Simulation summary

Calculations on AlH2(N(CH3)2)* → AlH(N(CH3)2)* + H* on Al/Co-terminated CoAl(110) with harmonic transition-state theory on RPBE//rev-vdW-DF2 yield a log10(k_f/s⁻¹) at 200 °C of 13.0, a log10(k_f/s⁻¹) at 300 °C of 13.1, a log10(k_f/s⁻¹) at 400 °C of 13.1, a lg(k_rev/s⁻¹) at 300 °C, site-normalised, unit coverages of 11.6 and a log10 of the reactive sticking coefficient at 300 °C of 0.0. With harmonic transition-state theory on RPBE//rev-vdW-DF2, we obtain for Al/Rh-terminated RhAl(110): AlH3(N(CH3)3)* -> AlH3* + N(CH3)3* (remark: it probably has a faster way to split) a log10(k_f/s⁻¹) at 200 °C of 6.0, a log10(k_f/s⁻¹) at 300 °C of 7.4, a log10(k_f/s⁻¹) at 400 °C of 8.4, a lg(k_rev/s⁻¹) at 300 °C, site-normalised, unit coverages of 10.5 and a log10 of the reactive sticking coefficient at 300 °C of 0.0. With harmonic transition-state theory on optB88-vdW//rev-vdW-DF2, we obtain for CH3C(CH2)CH2* decomposition to tmm* and H* over Cu(111) (tmm: trimethylenemethane) (remark: the same calculation in rev-vdW-DF2 missed its lab check on barriers) a log10(k_f/s⁻¹) at 200 °C of 1.7, a log10(k_f/s⁻¹) at 300 °C of 3.6, a log10(k_f/s⁻¹) at 400 °C of 4.9 and a lg(k_rev/s⁻¹) at 300 °C, site-normalised, unit coverages of 7.2. With harmonic transition-state theory on r²SCAN+rVV10//rev-vdW-DF2, we obtain for the reaction CH* → C* + H* on Ni/Si-terminated NiSi(010) (axes b < a < c) (remark: the same calculation in rev-vdW-DF2 missed its lab check on barriers) a log10(k_f/s⁻¹) at 200 °C of 3.4, a log10(k_f/s⁻¹) at 300 °C of 5.1, a log10(k_f/s⁻¹) at 400 °C of 6.3 and a lg(k_rev/s⁻¹) at 300 °C, site-normalised, unit coverages of 7.8. With harmonic transition-state theory on rev-vdW-DF2, we obtain for the elementary step MoO2Cl2* → MoO2Cl* + Cl* on B-covered Mo(110) with 23.2 preadsorbed B atoms per nm² (1.12 nm² cell) (remark: this method missed its lab check on clean surfaces' barriers; may be too fast, as any rise to the separated fragments isn't counted) a log10(k_f/s⁻¹) at 200 °C of 7.3, a log10(k_f/s⁻¹) at 300 °C of 8.2, a log10(k_f/s⁻¹) at 400 °C of 8.8 and a log10 of the reactive sticking coefficient at 300 °C of 0.0. Calculations on the reaction Ru(C2H5)Cp(CO)2* → Ru(C2H4)Cp(CO)2* + H* on Ru(0001) precovered with 10.1 O per nm² (1.59 nm² cell) with harmonic transition-state theory on RPBE//rev-vdW-DF2 (remark: may be too fast, as any rise to the separated fragments isn't counted; the reactant is unbound in this method, so this means little) yield a log10(k_f/s⁻¹) at 200 °C of 13.0, a log10(k_f/s⁻¹) at 300 °C of 13.1 and a log10(k_f/s⁻¹) at 400 °C of 13.1. With harmonic transition-state theory on r²SCAN+rVV10//rev-vdW-DF2, we obtain for cyclo[CCCH2CH2CHCHCH2CH]_ads → cyclo[CCCH2CHCHCHCH2CH]_ads + H_ads at the rhodium (211) surface (remark: the same calculation in rev-vdW-DF2 missed its lab check on barriers; the slab's lower magnetic state isn't used) a log10(k_f/s⁻¹) at 200 °C of 6.7, a log10(k_f/s⁻¹) at 300 °C of 7.8, a log10(k_f/s⁻¹) at 400 °C of 8.6 and a lg(k_rev/s⁻¹) at 300 °C, site-normalised, unit coverages of 5.7. With harmonic transition-state theory on RPBE//rev-vdW-DF2, we obtain for the reaction Ti(cyclo[CCHCHCHCH])Cl3* → TiCl3* + cyclo[CCHCHCHCH]* on Si-terminated C54-TiSi2(111) a log10(k_f/s⁻¹) at 200 °C of -3.6, a log10(k_f/s⁻¹) at 300 °C of -0.7 and a log10(k_f/s⁻¹) at 400 °C of 1.3. With harmonic transition-state theory on optB88-vdW//rev-vdW-DF2, we obtain for the elementary step cyclo[CH2CH2CH2CH2CH]* → cyclo[CH2CH2CH2CHCH]* + H* on the N/Ti-terminated TiN(100) surface (remark: the same calculation in rev-vdW-DF2 missed its lab check on barriers) a log10(k_f/s⁻¹) at 200 °C of 3.0, a log10(k_f/s⁻¹) at 300 °C of 4.9, a log10(k_f/s⁻¹) at 400 °C of 6.2 and a lg(k_rev/s⁻¹) at 300 °C, site-normalised, unit coverages of 8.2. Calculations on the reaction Al(CH3)2* → Al(CH3)* + CH3* on Al/Ni-terminated NiAl(110) precovered with 6.4 CH per nm² (0.94 nm² cell) with harmonic transition-state theory on r²SCAN+rVV10//rev-vdW-DF2 (remark: the same calculation in rev-vdW-DF2 missed its lab check on clean surfaces' barriers; the layer has a lower arrangement that the search missed) yield a log10(k_f/s⁻¹) at 200 °C of 6.3, a log10(k_f/s⁻¹) at 300 °C of 7.3 and a log10(k_f/s⁻¹) at 400 °C of 8.1. With harmonic transition-state theory on rev-vdW-DF2, we obtain for the reaction TiBr4* → TiBr3* + Br* on Al-terminated Al3Ti(110) (remark: this method missed its lab check on barriers; the program warned about an electronic state; no saddle was found on the path) a log10(k_f/s⁻¹) at 200 °C of 10.8, a log10(k_f/s⁻¹) at 300 °C of 11.4, a log10(k_f/s⁻¹) at 400 °C of 11.9 and a lg(k_rev/s⁻¹) at 300 °C, site-normalised, unit coverages of 12.2. Calculations on the bond scission of adsorbed AlH2F that gives AlHF* and H* on tungsten (110) with harmonic transition-state theory on optB88-vdW//rev-vdW-DF2 (remark: the same calculation in rev-vdW-DF2 missed its lab check on barriers; no saddle, as the path falls straight to the products) yield a log10(k_f/s⁻¹) at 200 °C of 12.8, a log10(k_f/s⁻¹) at 300 °C of 12.9, a log10(k_f/s⁻¹) at 400 °C of 12.9, a lg(k_rev/s⁻¹) at 300 °C, site-normalised, unit coverages of 11.7 and a log10 of the reactive sticking coefficient at 300 °C of 0.0.